Computed values

compound, space group, system, theory, result, lab value
YCuOSe, P4/nmm, at 7.5 GPa, HSE06 hybrid DFT, theoretical energy band gap 2.8 eV, "YCuOSe (tetragonal, P4/nmm) at ambient pressure: optical gap 2.58 eV (powder, direct, diffuse reflection)"
BaTiNb2O8, P-3m1, -, DFT (PBEsol), frequency of the lowest Γ-point optical mode (negative values denote imaginary frequencies) -38.15 cm-1; one-third of the trace of the high-frequency dielectric tensor 4.228; long-wavelength refractive index n_∞ averaged over polarisation directions 2.056; birefringence (n_e − n_o) -0.074, -